crystal	space group	case	functional	remark	result
otherwise clean Si(001)-(2×1) with one subsurface C atom directly below the reaction site	-	reaction GeH3* → GeH2* + H* (decomposition of an adsorbed fragment; the group's H moves to a surface Si atom that is three or more bonds from its site, and its Ge atom bonds to a surface Si atom that is two bonds from its site) at the two atoms of one dimer (Si-GeH3 and Si-H), 2.36 nm² cell	RPBE//r2SCAN+rVV10	r2SCAN+rVV10 missed its lab check on barriers; other bonds change too	barrier height 0.78 eV; reverse reaction barrier 2.16 eV
gaseous methylgallium (GaMe)	-	C atom (bonded to 3 H and Ga), isolated molecule	r2SCAN+rVV10	-	d_C-H 1.10 Å; d_C-Ga 2.02 Å
5-layer stack of GaSe in AbbA BccB CaaC AbbA BccB stacking	-	sites lettered from the bottom, anions in capitals	HSE06 on r2SCAN+rVV10 geometries	not checked against measurements	valence-band maximum (VBM) at Γ vs. vacuum above the slab -5.698 eV; layer 1 contribution to the VBM (layers counted from the bottom) 7 %; layer 2 contribution to the VBM (layers counted from the bottom) 23 %; layer 3 contribution to the VBM (layers counted from the bottom) 33 %; layer 4 contribution to the VBM (layers counted from the bottom) 27 %; layer 5 contribution to the VBM (layers counted from the bottom) 10 %
the reaction CH3C(CH)OH* → CH2C(CH)OH* + H* on Cu(111)	-	-	harmonic transition-state theory on rev-vdW-DF2	this method missed its lab check on barriers	decadic logarithm of the forward rate coefficient in s⁻¹ at 200 °C -0.3; decadic logarithm of the forward rate coefficient in s⁻¹ at 300 °C 1.9; decadic logarithm of the forward rate coefficient in s⁻¹ at 400 °C 3.4; log10 of the reverse rate constant in s⁻¹ at 300 °C, per site at unit coverages 7.3
gaseous Ga(C5Me5)Me⁻	-	rearranged, anion of: methyl(pentamethylcyclopentadienyl)gallium	ωB97M-V//ωB97X-D3(BJ)	-	spin multiplicity of the lowest electronic state 1
β-Si<sub>3</sub>N<sub>4</sub> (10-10) with surface densities of 4.5 nm⁻² for NH<sub>2</sub> and 4.5 nm⁻² for NH	-	surface N atom (bonded to 2 H, and to O of the adsorbate; donating an H bond to N; 0.5 Å above the adsorbate-free surface's top heavy atom) beside reacted atomic O (turned into H2NO (with NH2 from the slab, on Si)), coverage 0.76 per nm²	r2SCAN+rVV10	other products may be lower	d_N-H 1.02 Å; surface–adsorbate N–O bond length 1.46 Å; H···A contact length of the donated hydrogen bond (A = N) 2.24 Å
gas-phase dissociation InH(NEtMe) → In(NEtMe) + H	-	-	PBE0-D3(BJ)//ωB97X-D3(BJ)	not checked against measurements	bond dissociation energy D_0 1.05 eV
reaction 1/2 [RhCl(PF3)2]2(g) + 1/2 H2(g) → Rh(s) + 2 PF3(g) + HCl(g)	-	-	ωB97M(2) with measured sublimation enthalpies	the same calculation in ωB97M-V missed its lab check	reaction enthalpy at 298 K 1.08 eV
monoclinic HfO<sub>2</sub>(-111) ALD starting surface with 2.3 terminal hydroxyls and 2.3 bridging hydroxyls (OH) per nm²	-	reaction O-Hf(C5H5)(NMe2)2* + O3 → O-Hf(C5H5)(NMe2)(NMeCH2-OOOH)* (oxidant's insertion; following O-H* + HfCp(NMe2)3 → O-Hf(C5H5)(NMe2)2* + HNMe2; the grafted Hf is bonded to two O of the surface), 1.31 nm² cell	transition-state theory on r2SCAN+rVV10	not checked against measurements; a barrierless path may exist; a higher saddle may lie on the way; an electron probably moves on adsorption; one determinant describes ozone poorly; the surface has already gained unpaired spins	log₁₀ of the first-order rate constant for reaction from the adsorbed state, in s⁻¹, at 100 °C -2.7; log₁₀ of the first-order rate constant for reaction from the adsorbed state, in s⁻¹, at 200 °C 0.7; log₁₀ of the first-order rate constant for reaction from the adsorbed state, in s⁻¹, at 300 °C 2.9; log₁₀ of the first-order rate constant for reaction from the adsorbed state, in s⁻¹, at 400 °C 4.5
amorphous InGaZnO4 of low density (5.24 g/cm³)	-	Ga atom (bonded to 4 O at 1.77 to 1.93 Å), defect-free, quenched sample 7	r²SCAN	such values missed their lab check; a learned potential made the glass	⁷¹Ga quadrupolar coupling constant C_Q 20.9 MHz; η (EFG) 0.75
Ir_Ta in a-Ir<sub>45</sub>Ta<sub>55</sub>	-	mean over sites	RPBE on r2SCAN geometries	not checked against measurements; a learned potential made the glass; only 2 sites gave a value	substitution energy with bulk Ir and bulk Ta as reference states -0.56 eV
the reaction Ru(CH3)Cp(CO)2(g) + 3 HCHO(g) → Ru(s) + 3 C2H2(g) + 5 CO(g) + 4 H2(g)	-	-	optB88-vdW//rev-vdW-DF2	this method missed its lab check, putting depositions too far uphill	ΔE<sub>el</sub> for the reaction 9.35 eV; reaction Gibbs energy at 200 °C with all gaseous species at partial pressures of 1 bar 2.91 eV; reaction Gibbs energy at 300 °C with all gaseous species at partial pressures of 1 bar 1.79 eV; reaction Gibbs energy at 400 °C with all gaseous species at partial pressures of 1 bar 0.66 eV
gaseous AlBr2I⁻	-	doublet, anion of: dibromoiodoaluminium	ωB97X-D3(BJ)	-	net Hirshfeld charge on the Al atom 0.06 e; Hirshfeld partial charge on each bromine atom -0.35 e; net Hirshfeld charge on the I atom -0.35 e; Hirshfeld spin population on the Al atom 0.70; per-atom Br Hirshfeld spin population 0.09; Hirshfeld spin population on the I atom 0.12
gaseous pentakis(dimethylamido)niobium (Nb(NMe2)5)	-	N atom (bonded to 2 C and Nb; N-C 1.45 Å, N-Nb 1.99 Å), isolated molecule	HSE06 ΔSCF on r2SCAN+rVV10 geometries	its lab check passed, but lacked some of these elements	N 1s CEBE (vs. vacuum, calibrated to one measured line) 403.21 eV; E<sub>B</sub>(N 1s) − E<sub>B</sub>(N 1s of N bonded to 3 H in gas-phase NH<sub>3</sub>) -2.31 eV
molybdenum(IV) bromide	C2/m, No. 12	-	rev-vdW-DF2	open d shells are described poorly without a U	relative energy of a competing P2/c phase (this structure = 0) 0.043 eV per atom; relative energy of a competing P-31m phase (this structure = 0) 0.041 eV per atom
amorphous Al2O3 with 7.2 F per nm²	-	surface F atom (bonded to Al; accepting an H bond from Cl; 0.4 Å above the adsorbate-free surface's top heavy atom) beside intact adsorbed HCl, coverage 0.90 per nm²	r2SCAN on r2SCAN+rVV10 geometries	one small patch, and a learned potential made the glass; the surface is metastable, as it has a lower form; a bond of the surface opens	Bader atomic charge q(F) in the electronic ground state -0.82 e; Bader charge of F with the core hole (hole charge included) -0.01 e